{"formula": "the aqueous oxidation of the Ge-H bond of GeH(GeH3)(OH)-H (a cluster model of germanium) by HO2⁻", "case": "3 further explicit waters, etchant at 1 mol/L, multistep oxidation", "xc": "LC-ωPBE-D3(BJ)/SMD//B3LYP-D4", "remark": "this method missed its lab check; ωB97M-V's barriers for Ge and SiGe are far above those from measured etch rates", "free energy of activation ΔG_act (25 °C, max. rise from reactants or any prior minimum) [kJ mol⁻¹]": 136.7, "log10 of the Eyring rate constant per bond (s⁻¹) at 25 °C and 1 M etchant": -11.2}
{"formula": "a-InZnO (In:Zn = 5:1)", "case": "60 In atoms, defect-free, melt-quenched sample 2", "xc": "DFT (r2SCAN)", "remark": "not checked against measurements; a learned potential made the glass", "mean initial-state In 1s BE shift of the 31 atoms with 5 O nearest neighbors (vs. the overall In mean) [eV]": 0.06, "mean initial-state In 1s BE shift of the 28 atoms with 6 O nearest neighbors (vs. the overall In mean) [eV]": -0.06}
{"formula": "amorphous Al2O3 surface with an OH density of 7.2 nm⁻²", "case": "reaction Si2H6 → SiH2(SiH3)* + H*, cell footprint 1.11 nm²", "xc": "rev-vdW-DF2//r²SCAN+rVV10", "remark": "r2SCAN+rVV10 missed its lab check on barriers; a lower path may exist; one patch of a glass that a learned potential made; the saddle may be that of another motion; the slab has a lower form", "apparent activation energy relative to the separated reactants [eV]": 0.87}
{"formula": "amorphous oxide with a metal composition of In:Ga:Zn = 5:1:3", "case": "O atom (neighbours Zn at 1.99 Å (which has 4 O), Zn at 1.99 Å (4 O), Ga at 2.05 Å (5 O), In at 2.10 Å (5 O)), defect-free, melt-quenched sample 3, broadened by 1 eV, energy scale aligned to the experimental peak of ZnO", "xc": "r²SCAN with a full core hole", "remark": "such values missed their lab check; a learned potential made the glass", "rising-edge energy at 0.25 Mb in the O K-edge absorption spectrum [eV]": 531.96, "O K-edge XAS centroid (528–548 eV) [eV]": 538.76, "O K-edge NEXAFS peak position (1st of 3) [eV]": 534.1, "O K-edge photoabsorption peak location (no. 2 of 3) [eV]": 538.1, "photon energy at the 3rd of 3 O K-edge absorption maxima [eV]": 543.7}
{"formula": "the gas-phase dissociation C2F3I → CF2CI + F", "case": "parent molecule: trifluoroiodoethylene", "xc": "ωB97M-V//ωB97X-D3(BJ)", "remark": "not checked against measurements", "0 K bond dissociation energy [eV]": 4.96}
{"formula": "clean Si(001)-2×1, strained by −3.0% in its plane", "case": "reaction Al (adatom) + Si (top layer) → Al (top layer) + Si (adatom) (incorporation of an adatom), 2.22 nm² cell", "xc": "r²SCAN+rVV10", "remark": "not checked against measurements; includes a rearrangement of the surface", "ΔE_inc (negative if favourable) [eV]": -0.07}
{"formula": "the aqueous oxidation of the Si-Ge bond of SiH(OH)2-GeH3 (a cluster model of SiGe) by H2O2", "case": "3 further explicit waters, etchant at 1 mol/L, an alternative to the lowest path found, multistep oxidation", "xc": "PBE0-D3(BJ)/SMD//B3LYP-D4", "remark": "this method missed its lab check; ωB97M-V's barriers for Ge and SiGe are far above those from measured etch rates", "free energy of activation ΔG_act (25 °C, max. rise from reactants or any prior minimum) [kJ mol⁻¹]": 98.4}
{"formula": "reaction Pt(MeCp)(CH3)3* → Pt(MeCp)(CH3)2* + CH3* on Si-terminated PtSi(011) (axes b < a < c)", "xc": "RPBE//rev-vdW-DF2", "forward barrier Ea,fwd, referenced to the adsorbed reactant [eV]": 0.70, "apparent activation energy relative to the gas-phase reactant [eV]": 0.77}
{"formula": "gaseous GaH3(AsH3)", "case": "name: (arsine)trihydridogallium", "xc": "ωB97M-V//ωB97X-D3(BJ)", "H 1s contribution to the orbital from which the electron is removed in vertical ionisation [%]": 66, "Ga 4p contribution to the orbital from which the electron is removed in vertical ionisation [%]": 27, "proportion of the orbital losing an electron on vertical ionization that is not described by the free atoms' occupied shells [%]": 4, "r_rms (ionized orbital, vertical ionization) [angstrom]": 1.7}
{"formula": "cubic calcium fluoride", "case": "Si at the F position (Si_F)", "xc": "hybrid DFT (HSE06)", "free-to-bound emission linewidth at 300 K (hole capture in charge state +2) [eV]": 0.97}
{"formula": "vdW bilayer of GaSe with zero twist angle and AbbA BccB stacking", "case": "sites labeled bottom to top, uppercase for anions and lowercase for cations", "xc": "rev-vdW-DF2", "remark": "not checked against measurements; sensitive to the choice of valence shells", "van der Waals gap (distance between facing atomic planes) [angstrom]": 3.210}
{"formula": "electron-impact ion-pair formation of Ti⁺ and F⁻ from gas-phase TiF", "xc": "PBE0-D3(BJ)//ωB97X-D3(BJ)", "remark": "not checked against measurements", "thermodynamic energy threshold E_thr at 0 K [eV]": 9.25}